Computed values

| Crystal | Symmetry | Functional | C11 [GPa] | C12 [GPa] | C13 [GPa] | C33 [GPa] | C44 [GPa] |
|---|---|---|---|---|---|---|---|
| PtZnLa<sub>2</sub>O<sub>6</sub> | R-3, #148 | MACE-MPA-0 (machine-learned potential) | 149.2 | 210.5 | 103.8 | 194.9 | 32.61 |